Calculated properties

Ba3Sr3Sb4As2 (space group P-62m) was studied in r2SCAN+rVV10 (remark: without LO-TO splitting), where its highest Γ-point phonon frequency equals 242 cm-1. K2Hf3OF12 (space group R-3m) (at 300 K) was studied in r2SCAN, where its median group speed of heat-carrying modes in the direction of best heat conduction equals 2.0 km/s and its median relaxation time of heat-carrying phonons along the highest-κ direction equals 5.3 ps. Within r2SCAN+SOC, n-type carriers in MgGe2O5 (space group C2/c) is found to have a (PF/τ)_max (300 K) of 2.3 ×10¹⁰ W/(m K² s), a (PF/τ)_max (600 K) of 6.5 ×10¹⁰ W/(m K² s) and a (PF/τ)_max (900 K) of 12 ×10¹⁰ W/(m K² s). Within HSE06, SrBiO3 (space group R-3) is found to have a clamped-ion dielectric permittivity ε(∞) of 5.93, a real part of the refractive index of 2.44, a birefringence magnitude of 0.132, a reflectance in the transparent region below the gap of 0.175 and an electronic part of the polarisability (α_el) of 11.6 Å³ per formula unit. Within r2SCAN, Nb4N5 (space group I4/m) is found to have an unscreened plasma energy ħω_pl of 5.0 eV, an rms Fermi velocity of 0.76 ×10⁶ m/s, a N(E_F) for both spins of 0.19 per eV per atom, an electron-phonon coupling parameter λ_ep of 2.19, an electron–phonon transport coupling constant λ_tr of 3.47 and a phonon energy at 50% of the integrated transport EPC strength λ_tr of 7.0 meV. N-type carriers in PbSn3Te4 (space group Pm-3m) was studied in HSE06+SOC, where its 900 K Seebeck coefficient when doped to 1e+18 carriers per cubic centimeter equals 71 uV/K, its 900 K Seebeck coefficient when doped to 1e+19 carriers per cubic centimeter equals 44 uV/K, its 900 K Seebeck coefficient when doped to 1e+20 carriers per cubic centimeter equals -108 uV/K and its 900 K Seebeck coefficient when doped to 1e+21 carriers per cubic centimeter equals -119 uV/K. Ba4TeSe3 (space group Pmmm) (at 600 K) was studied in r2SCAN+rVV10, where its median phonon MFP for thermal transport equals 14 nm, its median group speed of heat-conducting phonon modes equals 1.7 km/s and its median τ of heat-carrying phonons equals 7.5 ps. Within r2SCAN, ScTaP (space group Pnma) (at 300 K) (remark: metallic, and in good metals electrons carry most of the heat; the lattice part leaves out scattering by electrons, so may be too high) is found to have a lattice thermal conductivity of 16 W/(m K), a monoisotopic lattice thermal conductivity of 16 W/(m K), a polycrystalline lattice thermal conductivity (100 nm grain size) of 8.3 W/(m K), a lattice heat diffusivity of 7.5 mm²/s, a C_V/V of 2.19 MJ/(m³ K) and a heat-capacity-weighted phonon–phonon linewidth in per cent of frequency of 0.44. Within r2SCAN, L10 iron platinum is found to have an rms displacement of Fe along c at 298 K of 0.064 Å, a root mean square atomic displacement (Fe, ⊥ c, 298 K) of 0.086 Å, an rms displacement of Pt along c at 298 K of 0.081 Å and a root mean square atomic displacement (Pt, ⊥ c, 298 K) of 0.060 Å. Within r2SCAN, BeAs2 (space group C2/c) (temperature: 300 K) is found to have a lattice thermal conductivity of 45 W/(m K), a monoisotopic lattice thermal conductivity of 45 W/(m K), a polycrystalline lattice thermal conductivity (100 nm grain size) of 13 W/(m K), a lattice heat diffusivity of 25 mm²/s, a C_V/V of 1.81 MJ/(m³ K) and a heat-capacity-weighted phonon–phonon linewidth in per cent of frequency of 0.27. Within PBEsol on HSE06 bands, n-type carriers in α-silver aluminate is found to have an all-valley density-of-states mass m_DOS at 300 K of 0.65 m_0, an effective DOS N_eff (T = 300 K) of 1.3 ×10¹⁹ per cm³, a modeled Seebeck coefficient at a carrier concentration of 1 × 10¹⁸ cm⁻³ and 300 K of -390 uV/K, a PF_max (model, 300 K) of 8.4 μW/(cm K²), a clamped-ion dielectric permittivity ε(∞) of 5.10 and a static dielectric constant ε_0 of 9.7. Within r2SCAN+U, MoO2 (molybdenum dioxide) (space group Fm-3m) (temperature: 300 K) is found to have a phonon frequency at 50% of cumulative κ_lat (grain size 100 nm) of 190 cm-1 and a phonon frequency at 90% of cumulative κ_lat (grain size 100 nm) of 477 cm-1. Mobile holes (h⁺) in Ba3Sc2TeO9 (space group P6_3mc) was studied in r2SCAN+SOC, where its (PF/τ)_max (300 K) equals 10 ×10¹⁰ W/(m K² s), its (PF/τ)_max (600 K) equals 22 ×10¹⁰ W/(m K² s) and its (PF/τ)_max (900 K) equals 28 ×10¹⁰ W/(m K² s). Ba3MgRu2O9 (space group P63/mmc) (at 300 K) was studied in r2SCAN, where its lattice thermal conductivity equals 4.1 W/(m K), its monoisotopic lattice thermal conductivity equals 4.2 W/(m K), its polycrystalline lattice thermal conductivity (100 nm grain size) equals 3.0 W/(m K), its lattice heat diffusivity equals 1.7 mm²/s, its C_V/V equals 2.45 MJ/(m³ K) and its heat-capacity-weighted phonon–phonon linewidth in per cent of frequency equals 1.8. N-type carriers in ordered Mg0.5Zn0.5Te (space group Pmn2_1) was studied in r2SCAN+SOC, where its max. power factor/τ (Seebeck magnitude ≥ 100 μV/K, T = 300 K) equals 4.9 ×10¹⁰ W/(m K² s) and its max. power factor/τ (Seebeck magnitude ≥ 100 μV/K, T = 600 K) equals 29 ×10¹⁰ W/(m K² s). Within r2SCAN, stillwellite-type PrGeBO5 (space group P3_1) (remark: signs depend on the cell's orientation) is found to have an electrooptic constant r22 of -0.41 pm/V, an electrooptic constant r51 of -0.37 pm/V, an electrooptic constant r33 of 0.32 pm/V, an electrooptic constant r11 of -0.27 pm/V, an electrooptic constant r41 of -0.25 pm/V and an electrooptic constant r13 of -0.15 pm/V.